An isolated 0.8 nm thick (0001) slab of hexagonal MoP [No. 187] (5 atomic layers, Mo-terminated on both sides, ordered F adlayer of 5.5 atoms/nm² on the top surface, T = 300 K, transport along [11-20]) was studied in PBEsol + non-self-consistent spin-orbit coupling on rescaled r²SCAN geometries (remark: not checked against measurements), where its ballistic conductance per width (Fermi level shifted by -0.2 eV) equals 8.09 G₀/nm, its ballistic conductance per width (Fermi level shifted by -0.1 eV) equals 7.39 G₀/nm, its ballistic conductance per width (Fermi level shifted by +0.1 eV) equals 5.66 G₀/nm and its ballistic conductance per width (Fermi level shifted by +0.2 eV) equals 5.30 G₀/nm.

Within r²SCAN+rVV10, Ce-alloyed polar Pca2₁ ZrO2 with Ce on 6.25% of cation sites (Zr30Ce2O64 SQS (one configuration), (111) film strained biaxially by +3%, collective polarization reversal, anions crossing the cation planes, Pbcm-mediated) is found to have a volume per cation site (at the transition state) of 34.97 Å³ and a calculated band gap (at the transition state) of 2.2 eV.

Interstitial N in monoclinic HfO2 [No. 14] (total spin moment of 1 μB in the -2 charge state and 0 μB in the -3 charge state) was studied in HISS (remark: one charge is never the lowest (negative U); the same atoms are lower as another defect; such values missed their lab check), where its emission width at 0 K (electron capture at charge -2) equals 0.47 eV.

Within r²SCAN on r²SCAN+rVV10 geometries, the reaction Ge-O + HF → Ge-F + H-O of one molecule with one Ge-O bond in GeO2 (amorphous) (at one 1.76 Å bond picked as typical, with the attacked Ge bonded to O at 1.74, O at 1.76, O at 1.76 and O at 1.77 Å, and the leaving O to 2 Ge at an angle of 126° to the bond) (remark: barely checked against measurements; a learned potential made the glass; probably about 0.2 eV too low, to judge by coupled cluster on molecules; the attacked bond doesn't fully break) is found to have a transition-state energy (relative to the free gas and the empty glass) of 0.52 eV and an activation barrier (from the molecule's lowest state beside the bond) of 0.84 eV.

Within scalar-relativistic ωB97M-V, an isolated pair of neutral Pd and Cd atoms (lowest electronic state found, relative to the separate atoms) (remark: not checked against measurements) is found to have an interaction energy (1.4 Å apart) of 45.11 eV, an interaction energy (1.5 Å apart) of 29.10 eV, an interaction energy (1.6 Å apart) of 18.42 eV, an interaction energy (1.8 Å apart) of 6.799 eV, an interaction energy (2 Å apart) of 1.909 eV and an interaction energy (2.2 Å apart) of -0.021 eV.

A Ga atom (bonded to 4 O; 3.56 Å from the defect) at interstitial H (charge -1; as a hydroxyl; nearest metals Zn at 2.3 Å, Ga at 2.4 Å, Zn at 2.9 Å, In at 2.9 Å and Ga at 3.0 Å) in amorphous In-Ga-Zn oxide (In:Ga:Zn = 1:2:1) was studied in LAK on r²SCAN geometries (remark: such values missed their lab check; a learned potential made the glass; metals trap two of the electrons, and in HSE06 such forms are almost never as stable as charge +1; includes a lasting rearrangement of the glass), where its quadrupole coupling C_Q of ⁷¹Ga equals 12.8 MHz.

the dissociative (e,2e) reaction of gas-phase PtCl(CO) leading to neutral Pt(CO) and the Cl⁺ ion was studied in PBE0-D3(BJ)//ωB97X-D3(BJ) (remark: not checked against measurements), where its thermochemical threshold energy at 0 K equals 16.19 eV.

Within r2SCAN, an In atom (neighbours O at 2.14, 2.17, 2.17, 2.22 and 2.52 Å; H at 1.83 Å; nearest metal Zn at 2.99 Å; 1.83 Å from the defect) at an O vacancy holding one H (charge -1; as H on metal; the missing O was bonded to 3 In; nearest metals In at 2.0 Å, In at 2.2 Å, In at 2.3 Å, Ga at 3.2 Å and Zn at 3.6 Å) in reduced-density amorphous InGaZnO4 (ρ = 4.75 g cm⁻³) (remark: not checked against measurements; a learned potential made the glass; it may ionize in a larger cell; metals trap two of the electrons, and in HSE06 such forms are almost never as stable as charge +1; without the cell's charged background, about 0.2 eV higher per unit of positive charge; with the core hole its sign may differ) is found to have an initial-state In 1s binding-energy shift (relative to its element's mean in the defect-free film) of 0.34 eV and an initial-state In 1s binding-energy shift (relative to the same atom without the defect) of 0.19 eV.

Within LAK + defect scattering theory, off-center N on Ir's site in Ir [Fm-3m] (remark: may not be converged with the cell's size) is found to have a residual resistivity in the dilute limit of 5.03 μΩ cm per at.%.

Within scalar-relativistic CCSD(T), an isolated pair of neutral Be and Ga atoms (lowest electronic state found, classical scattering by the repulsive part of the potential, by centre-of-mass energy) (remark: not checked against measurements) is found to have a momentum-transfer cross section (at 100 eV) of 1.87 Å², a momentum-transfer cross section (at 300 eV) of 0.982 Å², a momentum-transfer cross section (at 1000 eV) of 0.410 Å² and a momentum-transfer cross section (at 3000 eV) of 0.160 Å².

Within r²SCAN-D4//PBE0-D3(BJ), the gas-phase reaction SbH2Et → SbH + C2H6 (remark: not checked against measurements) is found to have a reaction enthalpy at 298 K of 59.7 kJ/mol.

HfF4 on an otherwise clean W(110) surface (non-dissociative adsorption, θ = 0.88 nm⁻²) was studied in vdW-DF2 (remark: the same calculation in r2SCAN+rVV10 missed its lab check), where its adsorption energy (negative if bound) equals -1.24 eV.

the gas-phase dissociative ionization e⁻ + SnCl2(NEt2) → SnCl2 + NEt2⁺ (rearranged) + 2 e⁻ was studied in B2GP-PLYP-D3(BJ)//ωB97X-D3(BJ) (remark: not checked against measurements), where its thermochemical threshold energy at 0 K equals 6.15 eV.

Within B2GP-PLYP-D3(BJ)//ωB97X-D3(BJ), gaseous RhCp2 (name: bis(cyclopentadienyl)rhodium) (remark: not checked against measurements) is found to have a vertical ionization energy of 4.68 eV, an adiabatic ionization energy of 4.51 eV, an adiabatic electron affinity of 0.05 eV and an anion vertical detachment energy of 0.71 eV.

Within PBE0-D3(BJ)//ωB97X-D3(BJ), dissociative electron capture by Bi(NH2)3 in the gas phase giving Bi(NH2)2 + NH2⁻ (remark: not checked against measurements) is found to have a thermochemical threshold energy at 0 K of 1.89 eV.

Within ωB97M-V//ωB97X-D3(BJ), the gas-phase dissociation GaCl2(OtBu)⁻ → GaCl2⁻ + OtBu (remark: not checked against measurements) is found to have a dissociation energy at 0 K of 2.10 eV.

Within harmonic transition-state theory on RPBE//rev-vdW-DF2, the reaction CH3* → CH2* + H* on Si-terminated tetragonal WSi2(112) (remark: the surface itself rearranges) is found to have a log10 of the forward rate constant in s⁻¹ (200 °C) of -5.4, a log10 of the forward rate constant in s⁻¹ (300 °C) of -2.3, a log10 of the forward rate constant in s⁻¹ (400 °C) of -0.1 and a log10 of the backward rate constant in s⁻¹ (300 °C, per site at unit coverages) of 2.9.

the Cr–Sr pair (neutral atoms, isolated) (lowest electronic state found, interaction energy divided by the bare nuclear Coulomb repulsion) was studied in scalar-relativistic r²SCAN (remark: not checked against measurements), where its screening function (0.25 Å apart) equals 0.181, its screening function (0.3 Å apart) equals 0.143, its screening function (0.35 Å apart) equals 0.113, its screening function (0.4 Å apart) equals 0.0887, its screening function (0.45 Å apart) equals 0.0711 and its screening function (0.5 Å apart) equals 0.0582.

Gd-substituted m-phase Hf0.5Zr0.5O2 (P21/c) with a Gd cation fraction of 6.25% and a compensating O-vacancy fraction of 1.56% (coherent with the (001) plane of the polar phase at 0% biaxial strain, in its own most stable orientation, one SQS supercell (Hf15Zr15Gd2O63)) was studied in r²SCAN+rVV10, where its mean Bader charge of Gd equals 2.20 e, its mean Bader charge of Hf equals 2.71 e, its mean Bader charge of Zr equals 2.68 e and its mean Bader charge of O equals -1.35 e.

A Mo-for-Al substitution in YAG (Y3Al5O12) [No. 230] (at the 16a Wyckoff position with 6 O nearest neighbours, average distance 1.92 Å) was studied in r2SCAN, where its Bader charge of the Mo atom (defect charge +3) equals 2.96 e, its Bader charge of the Mo atom (defect charge +2) equals 2.67 e, its Bader charge of the Mo atom (defect charge +1) equals 2.33 e and its Bader charge of the Mo atom (defect charge 0) equals 1.90 e.

a (11-20) slab in vacuum with 10 cation layers cleaved from bulk wurtzite AlN (space group P6_3mc) (lattice relaxed parallel to the surface, original as-cut areas, both faces bare) was studied in r²SCAN+rVV10 (remark: not checked against measurements), where its polar displacement in the film's middle as a share of the bulk's (along the bulk's direction) equals 100 %, its polar displacement of the cations relative to the anions in the film's middle (in-plane magnitude) equals 0.588 Å and its polar displacement of the cations relative to the anions in the film's middle (out-of-plane magnitude) equals 0.000 Å.

the gas-phase dissociation GaCl(NMe2)⁻ → Ga(NMe2) + Cl⁻ was studied in ωB97M-V//ωB97X-D3(BJ) (remark: not checked against measurements), where its dissociation energy at 0 K equals 1.25 eV.

Within PBE0-D3(BJ)//ωB97X-D3(BJ), the gas-phase dissociative ionization e⁻ + WMe4 → WMe3⁺ + CH3 + 2 e⁻ (remark: not checked against measurements; a ground state's spin is unsure) is found to have a thermochemical threshold energy at 0 K of 9.82 eV.

the product-complex minimum on the gas-phase potential energy surface for Si(OCH3)3(CH2CH2CH3) + Si(NH2)4 → Si(NH2)(OCH3)2(CH2CH2CH3) + Si(NH2)3(OCH3) (singlet; second reactant: a molecular model of an amino group; surface modeled: silicon nitride) was studied in ωB97X-D3(BJ), where its entropy at 298 K and 1 bar relative to the separated reactants equals -172.7 J/(mol K) and its total Hirshfeld charge on the first reactant's atoms equals -0.04 e.

gas-phase negative ion formation via e⁻ + SiH(NH2) → Si(NH2) + H⁻ was studied in ωB97M-V//ωB97X-D3(BJ) (remark: not checked against measurements), where its thermochemical threshold energy at 0 K equals 2.48 eV.

Substitutional Co in hexagonal Hf [No. 194] was studied in RPBE on r²SCAN geometries (remark: not checked against measurements), where its solution energy (against bulk Co) equals 0.80 eV.

Within HSE06 on r²SCAN geometries, an In atom (neighbours O at 2.10, 2.13, 2.16, 2.20, 2.21 and 2.30 Å; nearest metal Zn at 2.94 Å; 3.99 Å from the defect) at interstitial H (charge 0; as H on metal; nearest metals Zn at 1.6 Å, Zn at 1.7 Å, Zn at 2.8 Å, In at 2.9 Å and Zn at 3.4 Å) in a-InZnO (In:Zn = 1:3) (remark: a learned potential made the glass; the structure isn't a minimum in HSE06; this form is never the stable one in HSE06) is found to have a net s spin on the atom (in its PAW sphere) of -0.002 electrons, a net p spin on the atom (in its PAW sphere) of -0.002 electrons and a net d spin on the atom (in its PAW sphere) of 0.000 electrons.

Within RPBE on rescaled rev-vdW-DF2 geometries, the (111) face of aluminum with one fluorine atom incorporated substitutionally in its first atomic layer (fluorine relaxes away from the ideal site) (remark: the same calculation in rev-vdW-DF2 missed its lab check on pure metals) is found to have a substitution energy (F taken from gaseous HF minus ½ H2, Al returned to solid Al) of -0.99 eV and a segregation energy (from the like site 4.7 Å deep, negative if this site is favored) of -1.56 eV.

Within HSE06-D3(BJ)//r²SCAN+rVV10, the etch reaction LaF3(s) + H2(g) → LaHF2(g) + HF(g) of bulk solid phase of LaF3 [P-3c1] (remark: only r2SCAN+rVV10 has a lab check's verdict) is found to have an overall reaction energy per atom removed of 6.74 eV.

The Frank partial of vacancy type in BP [F-43m] (Burgers vector 1/3⟨111⟩, line along ⟨110⟩, fault plane (111), lowest core structure found, dipole array with cores 13 Å apart) was studied in dielectric-dependent r²SCAN hybrid on r²SCAN geometries (remark: not checked against measurements; a split core, whose energy depends on the cell), where its line energy (core, elastic and stacking fault parts, mean of the B and P cores) equals 1.891 eV/Å.

Within PBE0-D3(BJ)/SMD//B3LYP-D4 with no outer waters, the aqueous conversion of [CuI(H2O)4]⁺ (square pyramidal, doublet) to [CuI(H2O)3]⁺ (square planar, doublet) (equation balanced using liquid H2O) (remark: not checked against measurements) is found to have a standard Gibbs energy change at 25 °C of 13.5 kJ/mol.

loss of H from the side group of cyclo[C(C(C)(CH2))CHCHCCHCH]* to the surface, giving cyclo[C(C(C)(CH))CHCHCCHCH]* + H*, on Ru(10-11) was studied in optB88-vdW//rev-vdW-DF2 (remark: the same calculation in rev-vdW-DF2 missed its lab check), where its activation barrier from the adsorbed reactant equals 0.87 eV.